Calculated properties

Q: What does r²SCAN give for La$_{6}$CS$_{5}$ [#12]?
A: The nearest neighbours (La–C) is 2.73 Å and the nearest neighbours (La–S) is 2.93 Å.

Task: estimate the r²SCAN+U result for Cs$_{2}$WOF$_{5}$ [#107].
Answer: nearest neighbours (W–O) 1.73 Å, nearest neighbours (W–F) 1.97 Å and nearest neighbours (Cs–F) 3.18 Å

Q: What does r²SCAN give for LaFe2Co2B [Cmm2]?
A: The nearest neighbours (Co–B) is 2.07 Å, the nearest neighbours (Fe–B) is 2.13 Å, the nearest neighbours (Fe–Co) is 2.42 Å, the nearest neighbours (La–Co) is 2.93 Å and the nearest neighbours (La–Fe) is 3.01 Å.

Task: estimate the r²SCAN+U result for Ni$_{3}$MoO$_{4}$(TeO$_{3}$)$_{2}$ [#19].
Answer: nearest neighbours (Mo–O) 1.71 Å, nearest neighbours (Te–O) 1.88 Å and nearest neighbours (Ni–O) 1.98 Å